Computed values

| crystal | space group | method | result |
|---|---|---|---|
| potassium calcium zinc bromide KCaZnBr₅ | C2/c, No. 15 | r2SCAN+rVV10 | electron effective mass mn* (density of states) 0.41 m₀; conduction band effective density of states Nc at 300 K 6.6e+18 per cm³; energy of the next conduction band above the lowest one 0.72 eV; hole eff. mass 2.6 m₀; hole density-of-states effective mass 2.5 m₀; hole effective density of states (Nv) at 300 K 1e+20 per cm³ |
| Sc2Pt3Ge2 | Pbam | r²SCAN | scandium 3d occupation number per atom 1.9; occupied Sc 3d band center relative to the Fermi level -2.63 eV; platinum 5d occupation number per atom 8.9; occupied Pt 5d band center relative to the Fermi level -4.01 eV; germanium 4s occupation number per atom 1.4; occupied Ge 4s band center relative to the Fermi level -9.81 eV |
| strontium platinum indium germanide Sr₂Pt₃InGe₄ | P4̄m2, No. 115 | r²SCAN | size of the In NMR quadrupolar coupling CQ 142 MHz; frequency of the uppermost In NQR line 23.6 MHz |
| Sc₆MgCo₂ intermetallic | Immm, No. 71 | r²SCAN | scandium 3d occupation number per atom 1.9; occupied Sc 3d band center relative to the Fermi level -1.25 eV; cobalt 3d occupation number per atom 8.0; occupied Co 3d band center relative to the Fermi level -1.71 eV |
| La₃Pd₂Cu₉ intermetallic | Immm, No. 71 | r²SCAN | 400–700 nm absorption cross section per volume of a sphere in water in the small-particle limit 19 μm²/μm³; 700–1350 nm absorption cross section per volume of a sphere in water in the small-particle limit 5.5 μm²/μm³ |
| Nb₁₄RhIr intermetallic | Cmmm, No. 65 | r²SCAN | Nb 4d contribution to N(EF) in states per eV per Nb atom 0.77; Rh 4d contribution to N(EF) in states per eV per Rh atom 0.43; Ir 5d contribution to N(EF) in states per eV per Ir atom 0.39 |
| AcSi7P10 | P1 | r²SCAN | enthalpy of formation -0.35 eV per atom |
| B₃FO₁₀Pb₆ | Pbcm, No. 57 | r²SCAN | energy above the hull (EAH) 2 meV atom⁻¹; E_coh 5.13 eV per atom; D_calc 7.32 g/cm3; formation energy with SOC -1.809 eV per atom |